DFT results

Crystal  Symmetry  Case  Functional  Remark  E_vac − E_F [eV]
Au3Si2Sr (100) surface  C2/m  slab thickness = 14.6 Å  HISS  -  3.80
O6Si2V (001) surface  C2/c  slab thickness = 10.0 Å  DFT (r2SCAN)  -  7.03
C2GeInSc4 (11-20) surface  P-6m2  slab thickness = 6.6 Å  hybrid DFT (HSE06)  -  2.67
Pd5Sn  C2/m  (010) surface, 8.0 Å film  DFT (r2SCAN)  -  4.81
LaPtAl  Pnma  (001) surface, 7.8 Å film  DFT (PBEsol)  -  2.76
CaGa3Rh (100) surface  I4mm  slab thickness = 6.3 Å  r2SCAN+rVV10  -  3.94
CoFe4Si  -  (101) film, thickness: approx. 11 Å, indexing: ordered cell, substitution: Mn for outermost Fe  AM05  -  3.62
Pt2Ag3  R-3m  (10-11) surface, 9.6 Å film  HSE12s  -  4.66
Co2Se3  -  (0001) film, ~10 Å thick, outermost Co replaced by Cr  DFT (r2SCAN)  doubtful: the cells may differ in a second way, such as a distortion that only some of them made, so their differences needn't come from the stated change  5.53
BaCaLa (100) surface  P4/nmm  slab thickness = 9.8 Å  BEEF-vdW  -  2.72
Al4Ge2La2Rh (100) surface  I4/mmm  slab thickness = 8.5 Å  r2SCAN+SOC  -  3.55
Sc3Se (001) surface  Cmcm  slab thickness = 12.7 Å  DFT-LDA  -  3.20
RuZr5 (100) surface  C2/m  slab thickness = 15.4 Å  hybrid DFT (HSE06)  -  3.29
Hf6SnC  R-3  (11-20) surface, 12.7 Å film  DFT (r2SCAN)  -  3.66
Sc3IrGa5  P-62m  (10-10) surface, 11.4 Å film  hybrid DFT (HSE06)  -  3.60
NbMn4P2  P42/mnm  (001) surface, 7.2 Å film  DFT (PBEsol)  -  4.56
Au2Mg3Pt (101) surface  P4/mmm  slab thickness = 12.1 Å  r2SCAN+SOC  -  3.81
Cu5RuTi6 (010) surface  Cmm2  slab thickness = 19.6 Å  DFT (PBEsol)  -  4.27
AlCuPt (11-20) surface  P-3m1  slab thickness = 8.5 Å  vdW-DF2  doubtful  5.18
AlCu2  -  (10-10) film, ~11 Å thick ({211} of the parent cubic lattice), outermost Al replaced by Pt  DFT (r2SCAN)  -  4.92
Ta5Ru3  P4/mmm  (110) surface, 4.5 Å film  hybrid DFT (HSE06)  -  4.36
Zr4Se3Te5  Pm  sheet, 1 layer  DFT-LDA  doubtful  5.03
CaNiSi2 (11-20) surface  P63/mmc  slab thickness = 7.7 Å  hybrid DFT (HSE06)  -  3.99
Cu3In (100) surface  I4/mmm  slab thickness = 9.5 Å  hybrid DFT (HSE06)  -  4.23